An In atom (bonded to 5 O; 2.60 Å from the defect) at interstitial H (charge -1; as a hydroxyl; nearest metals Ga at 2.5 Å, In at 2.6 Å, In at 2.9 Å, Ga at 2.9 Å and In at 3.0 Å) in underdense amorphous InGaZnO4 of density 5.24 g/cm³ was studied in LAK on r2SCAN geometries (remark: such values missed their lab check, which had only other elements; a learned potential made the glass; metals trap two of the electrons, and in HSE06 such forms are almost never as stable as charge +1; includes a lasting rearrangement of the glass), where its quadrupole coupling C_Q of ¹¹⁵In equals -200 MHz.